FePtSi$_{2}$ (iron platinum silicide) (P4/mmm) | mBEEF | N(E) within ~0.2 eV of E$_{F}$: 0.260 states/eV per atom | mean Fermi velocity ⟨v$_{F}$⟩: 7.983 10⁵ m/s | spin polarisation in the vicinity of the Fermi level: 16.65 % | maximum site-projected spin moment: 1.581 μB
TaSi (tantalum silicide) (Pnma), +1% uniaxial strain along [001], other dimensions held | r2SCAN | N(E) within ~0.2 eV of E$_{F}$: 0.468 states/eV per atom | energy relative to the unstrained structure: 2.052 meV per atom | axial stress under uniaxial loading (tensile positive): 4.243 GPa